rhombohedral Na$_{2}$Hf$_{8}$C$_{5}$N$_{18}$ (R$\bar{3}$m)
functional: r²SCAN
volume: 12.4 Å³ per atom

Zr2Ru3OsSi2 (R3m)
functional: DD-RSH-CAM with spin-orbit coupling
calculated excess of the least direct gap over the band gap by DD-RSH-CAM: 0.13 eV

vaterite-type DyBO$_{3}$ (C2/c)
functional: r²SCAN
volume: 10.8 Å³ per atom

monoclinic Be$_{4}$ZnS$_{5}$ (P2$_{1}$)
functional: r²SCAN
density: 2.82 g/cm³
energy above competing phases: 14 meV/atom
cohesive energy: 4.29 eV/atom

orthorhombic GdSeI (Pmmn)
functional: r²SCAN+rVV10
energy of formation: -1.91 eV per atom

hexagonal GeNb$_{3}$S$_{6}$ (P6$_{3}$/mcm)
functional: r²SCAN
bulk modulus: 69 GPa

Ca5Si2N6 (C2/m), (10-1) surface
functional: r²SCAN
remark: perhaps lowered by a distortion
surface energy: 1.12 J/m²

orthorhombic ordered AlGe$_{0.75}$Si$_{0.25}$SbO$_{6}$ (Pmm2)
functional: r²SCAN+rVV10
volume: 9.7 Å³ per atom

hexagonal RbTaW6S14 (P-6, #174)
functional: HSE
calculated band gap with spin-orbit coupling: 1.97 eV

hexagonal Sc$_{2}$ON (P6$_{3}$/mmc)
functional: r²SCAN
calculated band gap: 0.00 eV

tetragonal Ga$_{3}$BeMg$_{2}$LiTe$_{8}$ (P$\bar{4}$)
functional: r²SCAN
shear modulus: 18 GPa
Young's modulus: 45 GPa

tetragonal Sr$_{5}$CsN$_{10}$ (P4/mmm)
functional: GGA-PBEsol
density: 4.28 g/cm³
energy above competing phases: 44 meV/atom
states at Fermi level: 0.55 per eV per atom

orthorhombic AlZnON (Pmn2$_{1}$), Be-for-Al substitution
functional: derived from HSE06, and from the study of a defect (r²SCAN, against HSE06's band edges, with one trapped carrier's self-interaction removed)
distance of the dopant's acceptor level from the nearer band edge: 1.68 eV

triclinic HfBi$_{4}$PbSr$_{10}$O$_{24}$ (P$\bar{1}$)
functional: r²SCAN
density: 6.84 g/cm³
energy above competing phases: 9 meV/atom
cohesive energy: 4.95 eV/atom

Sr5V3O13 (P-6)
functional: r²SCAN
density: 4.06 g/cm³
energy above competing phases: 6 meV/atom
cohesive energy: 5.90 eV/atom

orthorhombic TaTlN$_{2}$ (Pbca)
functional: a learned potential, on a structure that the potential relaxed and DFT didn't
volume by a learned potential, on a structure that it relaxed and DFT didn't: 17.94 Å³ per atom
formation energy by a learned potential, on a structure that it relaxed and DFT didn't: -0.464 eV per atom
energy above rivals by a learned potential, on a structure that it relaxed and DFT didn't: 250 meV per atom

monoclinic Li$_{2}$Cs$_{4}$SiAs$_{2}$Te$_{2}$ (P2/c)
functional: r²SCAN+rVV10
density: 4.23 g/cm³
energy above competing phases: 87 meV/atom
cohesive energy: 2.92 eV/atom

tetragonal Ge$_{2}$Si (P$\bar{4}$2m)
functional: r²SCAN
bulk modulus: 80 GPa

cubic W$_{3}$Sr$_{2}$Cs$_{2}$O$_{12}$ (P2$_{1}$3), spin polarisation off
functional: r²SCAN
calculated band gap: 5.17 eV

rhombohedral AuHf$_{2}$P$_{3}$O$_{12}$ (R$\bar{3}$c), (01$\bar{1}$2) face
functional: r²SCAN
surface energy: 0.66 J/m²

monoclinic ReUB$_{4}$ (P2/m)
functional: r²SCAN
shear modulus: 200 GPa
Young's modulus: 473 GPa

orthorhombic AlReGe (Cmcm)
functional: r²SCAN
energy of formation: -0.22 eV per atom

monoclinic TiRb$_{2}$O$_{3}$ (C2/m)
functional: r²SCAN
electron self-trapping energy: 0.72 eV
depth of the self-trapped electron's level: 1.70 eV
depth of the level of an electron self-trapped on Ti: 1.70 eV

monoclinic Cu$_{5}$Pt$_{8}$Li$_{2}$ (P2/m)
functional: r²SCAN
bulk modulus: 192 GPa